DFT results

- Ag7Cu2 (No. 12): r2SCAN formation energy from the elements 0.05 eV/atom
- Fe3(SO4)4·2H2O (No. 14): r2SCAN+U formation energy from the elements -1.51 eV/atom
- LaCsO2 (No. 166): r2SCAN formation energy from the elements -2.80 eV/atom
- ZrCe2Li3S6 (No. 12): r2SCAN formation energy from the elements -1.92 eV/atom
- Y3ScPd4 (Pmmm): r2SCAN formation energy from the elements -0.88 eV/atom
- ZrAg3Cl7 (No. 8): r2SCAN+rVV10 formation energy from the elements -1.31 eV/atom
- NaScPuCl6 (P-31c): r2SCAN+rVV10 formation energy from the elements -2.36 eV/atom
- Sn3Ir2CoSc3 (No. 189): r2SCAN formation energy from the elements -0.76 eV/atom
- Ni2CuAgF8 (No. 65): r2SCAN+U formation energy from the elements -1.91 eV/atom
- Hf4GeC3 (No. 194): r2SCAN formation energy from the elements -1.01 eV/atom
- ZrPuLiS4 (No. 74): r2SCAN formation energy from the elements -1.88 eV/atom
- Y4CS2 (No. 65): r2SCAN formation energy from the elements -1.52 eV/atom
- In6Y11Si4 (No. 139): r2SCAN formation energy from the elements -0.75 eV/atom
- Ba6Ag2N (P21/c): r2SCAN formation energy from the elements -0.30 eV/atom
- Pd6RuNb2 (No. 12): r2SCAN formation energy from the elements -0.32 eV/atom
- MnRu3 (Pmmn): r2SCAN formation energy from the elements -0.01 eV/atom